Computed values

Calculations on KF (Pm-3m) with r²SCAN, of the electrons alone, at long wavelengths yield a linear birefringence of 0.000 and an optical refractive index of 1.459. When KF (Fm-3m) is measured, the refractive index is 1.361 (at 589 nm, 298 K).
With HSE06, we obtain for CsCaHF2 (P4/mmm) a theoretical smallest direct gap of 5.75 eV.
Calculations on CsCaPd2H4 (P4/mmm) with r2SCAN yield a mean atomic volume of 14.6 A^3/atom.
Calculations on antiperovskite InLa3O with PET-OMat, quasi-harmonic to first order, on a structure that the potential relaxed and DFT didn't yield an α_c (300 K, MLIP) of 11.3 10⁻⁶/K.
With r²SCAN+rVV10, we obtain for AlTlS2 (C2/c) a minimum optical phonon frequency at q = 0 of 18 cm^-1 and a top of the phonon spectrum at Γ with the LO–TO correction applied of 509 cm^-1.
With r2SCAN, we obtain for InHgMg (I4mm) a spectral width of the hyperbolic region of 0.00 eV, a CIELAB chroma C*_ab of 2, a CIELAB L* of 92, a color coordinate a* of -1, a CIELAB b* of -2 and a smallest principal value of ħω_p of 7.32 eV.
With HSE06, we obtain for AgLi5As2 (Pmmn) a mean atomic volume of 16.4 A^3/atom.
Calculations on Hg8Sb3O4F15 (P-1) with r²SCAN with independent particles and HSE06's gap, at long wavelengths yield a static birefringence Δn (IPA) of 0.177 and an index of refraction n(λ → ∞) at the independent-particle level of 1.84.